DFT results

With rev-vdW-DF2, we obtain for In4SnTe4 [Pa-3, No. 205] a mean electron mass of 0.07 m_e.

With PBEsol, we obtain for Pb3S2Se2Zn [P3m1, No. 156] a mean electron mass of 0.48 m_e.

Calculations on S2Se2SnZr [P-4, No. 81] (under 6 GPa pressure) with r²SCAN yield a mean electron mass of 0.50 m_e.

With r²SCAN, we obtain for r-BN [R3m, No. 160] (under 4.5 GPa pressure) a mean electron mass of 0.46 m_e.